DFT results

When the CsCl-type RuAl(110) / C11b WSi2(110) junction (written bottom/top, 11:8 surface unit cells matched, mismatch strain up to 2.1%, each crystal twisted by 13° from the previous one (close-packed rows)) is calculated with r2SCAN + Landauer transport (remark: this method missed its lab check on sharp joins of pure metals; an idealized interface; sensitive to the cell, as the crystal has few channels; it has moments that may be an artifact), the area-specific resistance is 9.99 fΩ m², the avg. electron reflectance as seen from the bottom RuAl side is 94.8 %, the average electron reflection probability on incidence from the upper WSi2 is 45.4 % and the Landauer G/A is 0.07020 ×10¹⁵ S/m².